[HSE06 with spin–orbit coupling] ScInSe2 (space group R3m, #160): largest eigenvalue of the hole effective mass tensor = 0.44 m₀, valence band DOS mass = 0.27 m₀, valence band effective density of states Nv at 300 K = 3.5e+18 cm^-3
[HSE06 with spin–orbit coupling] Bi4GeSe7 (space group P-3m1): largest eigenvalue of the hole effective mass tensor = 0.78 m₀, valence band DOS mass = 0.22 m₀, valence band effective density of states Nv at 300 K = 2.6e+18 cm^-3
[HSE06 with spin–orbit coupling] tetradymite-type Bi2Te2Se (space group R-3m): largest eigenvalue of the hole effective mass tensor = 0.61 m₀, valence band DOS mass = 1.6 m₀, valence band effective density of states Nv at 300 K = 5.2e+19 cm^-3
[HSE06 with spin–orbit coupling] InSe (space group I4/mmm): largest eigenvalue of the hole effective mass tensor = 0.51 m₀, valence band DOS mass = 0.58 m₀, valence band effective density of states Nv at 300 K = 1.1e+19 cm^-3 [experimental value: InSe (γ, R3m): hole mass = 0.73 m_e (in the basal plane, photoluminescence)]